DFT results

| crystal | symmetry | case | functional | remark | result | measured |
|---|---|---|---|---|---|---|
| URhIn | P-62m | +0.5% (0001) biaxial strain | PBEsol+SOC | - | total magnetic moment per atom 0.49 μB/atom | - |
| β-FeSi<sub>2</sub> | - | - | PBEsol0 | - | computed min. direct gap 2.448 eV | smallest direct gap 0.83 eV |
| cotunnite HfO<sub>2</sub> | - | -3% (001) biaxial strain | r²SCAN | doubtful | m<sub>h</sub>* (harmonic average over directions) 0.982 m0 | - |
| CSi4 | I41/amd | - | r²SCAN | - | formation enthalpy 0.24 eV per atom | - |